Q: What does SOGGA give for V_Ti× in TiMnCo₄ (space group F4̄3m) (24-atom host supercell)?
A: The N(E) within ~0.4 eV of EF is 1.187 states/eV per atom, the spin polarization around the Fermi energy is -35.25 %, the net spin magnetisation per cell is 33.95 Bohr magnetons and the maximum local spin moment is 3.351 Bohr magnetons.